Cd4ZnS4Se (#1); HSE06 hybrid DFT; alloy formation enthalpy from the I-4 parent compounds Cd5S4Se and Zn5S4Se 4.700 meV per atom